Calculated properties

[DFT-r2SCAN] B2NP in #156 (remark: doubtful: it includes the strain energy of another functional's geometry): formation enthalpy = 0.0 eV atom⁻¹
[DFT-r2SCAN] Hf2TiGeO8 in #10 (remark: doubtful: it includes the strain energy of another functional's geometry): formation enthalpy = -3.2 eV atom⁻¹
[vdW-DF-C09] NiCu in #65 (remark: doubtful: it includes the strain energy of another functional's geometry): formation enthalpy = 0.1 eV atom⁻¹
[DFT-r2SCAN] W4S3Se5 in #156, P3m1 ordering, 10% unlike pairs (remark: doubtful: it includes the strain energy of another functional's geometry): formation enthalpy = -0.7 eV atom⁻¹
[DFT-PBE] Ti5C2N3 in #166: formation enthalpy = -1.4 eV atom⁻¹
[MACE-MPA-0 (machine-learned potential)] ZnHg2STe2 in #156: formation enthalpy = -0.3 eV atom⁻¹
[DFT-PBEsol] Ca2TiMnO6 in #225 (remark: not the ground state): formation enthalpy = -2.8 eV atom⁻¹
[DFT-PBEsol] MgTaNbO6 in #113: formation enthalpy = -2.8 eV atom⁻¹
[DFT (LDA)] Bi2O2S in #139: formation enthalpy = -1.2 eV atom⁻¹
[DFT-PBE] TaNb6P7 in P-6m2: formation enthalpy = -1.0 eV atom⁻¹
[DFT (LDA)] CaRhO3 in Cmcm (remark: doubtful: it includes the strain energy of another functional's geometry): formation enthalpy = -2.2 eV atom⁻¹
[vdW-DF-cx] Pb2ZrTiO6 in #25 (remark: doubtful: it includes the strain energy of another functional's geometry): formation enthalpy = -2.7 eV atom⁻¹